DFT results

gaseous Ir(Me-amd)(C2H4)2, Me-amd: N,N'-dimethylacetamidinato
functional: PBE0-D3(BJ)
r_min(Ir–N), centre to ligand: 2.064 Å
longest Ir–N coordination distance at the Ir center: 2.071 Å
distance from the central Ir to the ligand C atom: 2.095 Å
IAO atomic charge at the Ir centre: 0.72 e
Bader charge of the central Ir atom: 0.75 e